Calculated properties

Task: estimate the MACE-MPA-0 (machine-learned potential) result for Ge substituting for C (site 4 of 6) in Zr2Ta2AlC3 (space group P3m1) (1 in 24).
Answer: substitutional energy 3.8 eV